rhombohedral InAl₄P₂N₃ (R3m, #160) by r2SCAN+D3(BJ)-ATM -> atomic volume 14.9 Å^3/atom
VMo2TaS8 (Pmm2) by mBEEF -> near-Fermi-level density of states (DOS, window half-width ≈ 0.4 eV) 0.462 states/eV per atom
Fe3N (P6322) by DFT (r2SCAN) -> net magnetic moment μ 1.80 μB/atom; vs experiment: saturation moment per atom 1.49 μB (ε, 298 K)
orthorhombic LuAlTa₂O₈ (Cmmm, #65) by MACE-MPA-0 (machine-learned potential) -> bulk modulus 187 GPa
tetragonal GaAl₄N₂Sb₃ (I4̄m2, #119) by SG4 -> E_form -0.13 eV atom⁻¹
orthorhombic Hf₂TiN (Immm, #71) by DFT (r2SCAN) -> atomic volume 16.2 Å^3/atom
rhombohedral RbScTe₂ (R3̄m, #166) by DFT-PBEsol (remark: doubtful) -> static dielectric constant κ 16.2
trigonal Ga₂BP₃ (P3m1, #156), -0.75% isotropic strain within the (0001) plane by DFT-PBEsol (remark: without LO-TO splitting) -> highest-frequency Γ mode without LO–TO splitting 719 cm-1